Formula	Symmetry	Case	Theory	Remark	Result
ordered Sn0.5Si0.5Se2	C2, monoclinic	+0.5% equibiaxial strain in (001)	DFT-PBEsol	-	V/N 30.8 Å³ per atom
Cs2KMnF6	I4/mmm, tetragonal	-	PBE+U	-	enthalpy of formation -3.01 eV/atom
TiMoRh3Co3	P-4m2, tetragonal	-	DFT (LDA)	-	D(E) averaged from about 0.2 eV below to about 0.2 eV above E_F 0.835 states/eV per atom
SiGe5N8	Pm	+2% biaxial strain in the (001) plane	DFT-PBE	doubtful	hole effective mass (harmonic mean over directions) 1.425 m0; strain energy 9.932 meV atom⁻¹
ordered Ge0.25Si0.75	Fmm2, orthorhombic	-1.5% uniaxial strain parallel to [001]	Tersoff (force field)	-	strain energy 0.952 meV atom⁻¹; σ_uniaxial (tensile > 0) -0.918 GPa
ordered Ge0.5Si0.5O2	C2221, orthorhombic	-	DFT-PBE	-	unit cell dimension a 7.164 Å; b-axis lattice constant 7.171 Å; cell length c 7.111 Å; theoretical density 2.995 g/cm3
PbSn	R-3m, rhombohedral	-	PET-OMat-S (machine-learned potential)	-	enthalpy of formation 0.03 eV/atom
Al2GaSb2As	P3m1, trigonal	-	DFT (LDA)	-	calculated band gap 0.00 eV